Simulation summary

PBE+D3(BJ) run on TlGaSeTe (P3m1) finished: formation energy from the elements = -0.2 eV atom⁻¹
PBEsol run on CoNiSi4 (P4/mmm), (101) surface, 12.3 Å film finished: surface energy = 1.6 J m⁻²
PBE0@PBE run on GaBP2 (P3m1) finished: calculated maximum bandgap in the neighbourhood of the Fermi energy = 1.744 eV, calculated HOMO-LUMO energy gap ΔE_HL = 1.744 eV
PBEsol run on zircon (ZrSiO4), (110) surface, 9.4 Å film finished: electron affinity = 3.5 eV
HSE06@PBE run on PbZrBr6 (P312), sheet, 3 layers finished: calculated band-gap energy = 3.9 eV
LDA run on Sn4Si4C5Ge3 (Pm), B atom occupying a C lattice site (BC) (next to 2 Si and 2 Sn), 1 in 10 finished: density of states N(E) averaged over approximately E_F ± 0.4 eV = 0.101 states/eV per atom
r²SCAN+rVV10 run on r-BN (R3m), two-dimensional crystal, 1 layer finished: electron affinity = 0.9 eV; vs lab value: BN (cubic, F-43m): electron affinity = -0.3 eV
PBE+D3 run on BiSb3Se2Te4 (Cm), neutral Sb-on-Se antisite (6-fold site), 30-atom cell, from the pure elements (remark: doubtful: it includes the strain energy of another functional's geometry) finished: defect formation enthalpy ΔH_f = 1.3 eV